We ran r²SCAN+rVV10//rev-vdW-DF2 on Si3H8* → SiH3SiH2SiH2* + H* on the Si-terminated CoSi2(111) surface (remark: the same calculation in rev-vdW-DF2 missed its lab check; an adsorbed state has a lower form, perhaps behind a barrier; the saddle is mainly another motion than the bond's breaking) and found that its activation energy from the adsorbed reactant is 0.22 eV. We ran optB88-vdW//r²SCAN+rVV10 on the reaction [C6H14Si]H* + RuO4 → [C6H14Si]ORuO2(OH)* at a full inhibitor layer of butyl(dimethylamino)dimethylsilane (bound by SiMe2(nBu)(NMe2) + H* → SiC6H15* + C2H7N; 0.7 per nm²) on methyl-terminated amorphous SiO2 with residual OH (2.8 Si-CH3 and 1.4 OH per nm²), a model of SiOCH (1.45 nm² supercell) (remark: not checked against measurements; one patch of a glass that a learned potential made; the slab may have a lower form) and found that its energy of the transition state with respect to the separated reactants is 0.53 eV, its activation barrier from the adsorbed state is 1.09 eV and its ΔE_rxn (separated reactants → adsorbed products) is -1.13 eV. When dicarbonyl(methylcyclopentadienyl)(nitrosyl)molybdenum adsorbed on amorphous TiO2 with 4.1 OH per nm² (1.46 nm² cell) is calculated with r²SCAN+rVV10 (remark: one patch of a glass that a learned potential made), the shortest distance from the molecule's O to the surface's Ti is 2.26 Å and the net Bader charge of the adsorbed molecule is 0.05 e. When a vacuum-separated Hf0.5Zr0.5O2 (010) slab containing 6 cation planes and constructed from the non-centrosymmetric orthorhombic structure (space group Pca2_1) (polar axis c, Hf and Zr in alternate planes, in-plane lattice relaxed, with areas as cut, bare) is calculated with one-shot HSE06 on r²SCAN+rVV10 orbitals and geometries (remark: not checked against measurements; the k-mesh can miss a band edge), the χ (bulk CBM, two-surface average) is 2.77 eV. When the reaction [C3H8N]* + HfCp(NMe2)3 → NMe2* + [C3H8N]Hf(C5H5)(NMe2)2* (HfCp(NMe2)3 = (cyclopentadienyl)tris(dimethylamido)hafnium) at a full inhibitor layer of trimethylamine (bound by NMe3 → C3H8N* + ½ H2; 3.2 per nm²), less one molecule per cell, on clean Ru(0001) (1.57 nm² supercell, gas pressure 10 Pa) is calculated with transition-state theory on rev-vdW-DF2//r²SCAN+rVV10 (remark: not checked against measurements; a product has no bond to the surface, and might desorb; an unconfirmed saddle; the product can fall back, so it assumes a further step that takes 1 s; with estimated vibrations), the lg(r_net / s⁻¹) per site, competing pathways excluded, T = 150 °C is -19.6, the lg(r_net / s⁻¹) per site, competing pathways excluded, T = 250 °C is -19.7 and the lg(r_net / s⁻¹) per site, competing pathways excluded, T = 350 °C is -19.8. We ran rev-vdW-DF2 on the elementary step CH2CHCCHCHCHC* + O* → CHCHCCHCHCHC* + OH* on Rh(111) and found that its breaking C-H bond distance at the TS is 1.42 Å, its length of the forming H-O bond in the transition state is 1.42 Å, its absolute value of the transition-state imaginary frequency, frozen slab is 1533 cm-1, its q_Bader(ads) at the TS is -1.27 e and its zero-point vibrational energy correction to the forward reaction barrier is -0.18 eV. When the 48 Zn atoms in amorphous multicomponent oxide with In, Ga and Zn cations in a mole ratio of 1:1:4 (pristine, quenched model 1) is calculated with DFT (r2SCAN) (remark: not checked against measurements; a learned potential made the glass), the std dev of initial-state ΔBE(Zn 1s) over atomic sites is 0.27 eV, the most negative Zn 1s core-level binding-energy shift from the average (initial-state approximation) is -0.57 eV and the initial-state E_B,max − ⟨E_B⟩ for the Zn 1s level of these atoms is 1.12 eV. We ran RPBE on a Cu adatom on Ta(110) (not reacted with the substrate) (remark: the same calculation in r2SCAN+rVV10 missed its lab check) and found that its single-atom adsorption strength relative to the gas-phase atom (higher = more strongly bound) is 3.26 eV. When a C dangling bond (backed by three Si) near the interface of nitrided SiO2 on 4H-SiC(11-20) (d = 0.8 Å into 4H-SiC from interface 2) is calculated with hybrid DFT (HSE06) (remark: one site in one model; this method failed its lab check), the trap energy E_T − E_V for the 0/-1 transition, with E_V of 4H-SiC is 1.73 eV, the E_C − E(0/-1) for 4H-SiC is 1.40 eV, the (0/-1) charge transition level above the VBM of amorphous SiO2 is 4.33 eV and the trap depth below the conduction band of amorphous SiO2, 0/-1 transition is 3.14 eV. When zinc-blende AlAs (F-43m) (300 K, relaxation-time approximation) is calculated with HSE06 (partly with r²SCAN force constants) + Boltzmann transport (3- and 4-phonon and isotope scattering), the frequency below which phonons carry 10% of the heat is 0.97 THz, the frequency below which phonons carry 50% of the heat is 2.5 THz and the frequency below which phonons carry 90% of the heat is 3.8 THz. We ran B2GP-PLYP-D3(BJ)//ωB97X-D3(BJ) on gaseous Zr(O)H⁻ (singlet, anion of: hydridooxozirconium) and found that its electronic energy of the triplet state with respect to the singlet state is 0.35 eV. When an O atom (bonded to 1 In and 3 Zn; 3.10 Å from the defect) at interstitial H (charge -1; as H on metal; nearest metals Zn at 1.6 Å, Zn at 1.8 Å, In at 2.7 Å, In at 2.7 Å and Zn at 3.2 Å) in amorphous InGaZnO4 is calculated with DFT (r2SCAN) (remark: not checked against measurements; a learned potential made the glass; usually not the lowest form at this charge; includes a lasting rearrangement of the glass; without the cell's charged background, about 0.2 eV higher per unit of positive charge; with the core hole its sign may differ), the O 1s XPS binding energy shift (initial-state approximation) referenced to the mean of all O sites in the defect-free film is -0.12 eV and the initial-state contribution to the O 1s binding energy shift, referenced to the same atom with no defect present is -0.14 eV. When a random distribution of interstitial boron in hexagonal Ti (P63/mmc) (defect-to-lattice-site ratio 3.1:100) is calculated with DFT-PBEsol, the typical B–B nearest-neighbor distance is 4.58 Å, the typical nearest-neighbor distance from B to Ti is 2.14 Å and the typical Ti–Ti nearest-neighbor distance is 2.81 Å. When hexagonal Pb1 Pt1 (P63/mmc) is calculated with r²SCAN with spin–orbit coupling + Boltzmann transport (remark: the same calculation in r2SCAN missed its lab check), the electron-phonon resistivity at 673 K along [100] is 36.8 micro-ohm cm, the phonon-limited electrical resistivity along c at 673 K is 79.4 micro-ohm cm and the ρ_ph,avg at 673 K (average over directions) is 44.8 micro-ohm cm. When the reaction O-H* + Hf(MeCp)2Me2 → O-Hf(MeCp)Me2* + MeCpH (Hf(MeCp)2Me2 = dimethylbis(methylcyclopentadienyl)hafnium) at a full inhibitor layer of (dimethylamino)trimethylsilane (bound by SiMe3(NMe2) + H* → SiC3H9* + C2H7N; 2.5 per nm²) on amorphous HfO2 with 6.7 OH per 100 Å² of surface (1.19 nm² supercell, gas pressure 10 Pa) is calculated with transition-state theory on ωB97M-V//r²SCAN+rVV10 (remark: not checked against measurements; from a constrained structure, not a true saddle; one patch of a glass that a learned potential made; with estimated vibrations), the log10[k(250 °C)/s⁻¹] for the adsorbed precursor state reacting is -25.6. We ran PBEsol ΔSCF on r²SCAN+rVV10 geometries on a Ga atom (bonded to 3 I) of gaseous gallium triiodide (GaI3) (one molecule in free space) (remark: its lab check passed, but lacked some of these elements; its calibration, in a metal, may not carry over) and found that its Ga 2p3/2 binding energy (referenced to the vacuum level, calibrated to one measured line) is 1124.96 eV. When the reaction Ir(CH2CHCHCH2)(Cp)* → Ir(CH2CHCHCH2)* + (Cp)* on Ir(111) is calculated with rev-vdW-DF2 (remark: this method missed its lab check; the saddle is mainly another motion than the bond's breaking), the activation energy from the adsorbed reactant is 0.68 eV and the transition-state energy relative to the gas-phase reactant is -0.33 eV. When self-trapped holes (a peroxide at charge +2) in amorphous In-Ga-Zn oxide (In:Ga:Zn = 2:1:2) is calculated with HSE06 (relaxed in HSE06) (remark: a learned potential made the glass; not checked against measurements, and a related check on crystals missed), the site-to-site spread (1σ) in the +2/0 transition level for sites at the top of the valence band is 0.27 eV, the site-to-site spread (1σ) in the +2/+1 transition level for sites at the top of the valence band is 0.42 eV, the site-to-site spread (1σ) in the +1/0 transition level for sites at the top of the valence band is 0.15 eV, the inter-site SD of the +2/0 charge transition level (CTL) with respect to E_VBM, for sites at the top of the VB is 0.29 eV, the inter-site SD of the +2/+1 charge transition level (CTL) with respect to E_VBM, for sites at the top of the VB is 0.44 eV and the inter-site SD of the +1/0 charge transition level (CTL) with respect to E_VBM, for sites at the top of the VB is 0.18 eV. We ran LAK on r²SCAN geometries on a Ga atom (bonded to 4 O at 1.80 to 1.89 Å) (the 2nd highest in coupling of 4 such) in amorphous multicomponent oxide with In, Ga and Zn cations in a mole ratio of 1:3:2 (pristine, quenched model 4) (remark: such values missed their lab check; a learned potential made the glass) and found that its C_Q (e²qQ/h) of ⁷¹Ga is -13.9 MHz. We ran transition-state theory on ωB97M-V//PBE0-D3(BJ) on the gas-phase reaction TiCp2(NMe2)2 → TiCp2H(NMe2) + MeN=CH2 (remark: not checked against measurements) and found that its log10 of the high-pressure-limit rate constant in s⁻¹ at 200 °C is -10.9, its log10 of the high-pressure-limit rate constant in s⁻¹ at 300 °C is -6.8 and its log10 of the high-pressure-limit rate constant in s⁻¹ at 400 °C is -3.9. When O-doped Σ5 (001) twist grain boundary in fcc Cu (solute concentration at the boundary of 1 atom/0.64 nm²) is calculated with DFT (r2SCAN) (remark: not checked against measurements), the surface segregation energy from an interstitial site in bulk Cu, solute at its most stable site on either fracture surface (negative if bound) is -2.30 eV. We ran DFT-PBEsol on the band of the Al-N stretch of NH2 bonded to Al (mixed with the motion of the slab's own bonds; the lower in wavenumber of 2 such; 2 modes per cell) at the reacting site before the step N-H* + Hf(NMe2)4 → N-Hf(NMe2)3* + HNMe2 on AlN(10-10) with 1 ML NH2 atop surface Al and 1 ML H atop surface N (one per site) (cell area 0.9 nm²) and found that its avg. bond length (stretching bonds) is 1.843 Å. When dissociative electron capture by gaseous Ta(NH2)3 to form the Ta(NH2)2⁻ anion and neutral NH2 is calculated with ωB97M-V//ωB97X-D3(BJ) (remark: not checked against measurements), the minimum energy thermochemically required for the reaction at 0 K is 4.04 eV. We ran detailed balance with unit sticking on optB88-vdW//rev-vdW-DF2 on O2 on Al/Sc-terminated Al3Sc(111) (remark: the same calculation in rev-vdW-DF2 missed its lab check on binding energies; some starts fell apart, so it may be short-lived) and found that its log10 of the rate constant for desorption in s⁻¹ at 200 °C is -24.2, its log10 of the rate constant for desorption in s⁻¹ at 300 °C is -17.2 and its log10 of the rate constant for desorption in s⁻¹ at 400 °C is -12.3.